Computed values

crystal, space group, method, cell volume per atom [Å³ per atom]
Cd1 Hg1 S1 Te1, "R3m, rhombohedral", PET-MAD-S 1.6+D3(BJ) (machine-learned potential), 29.8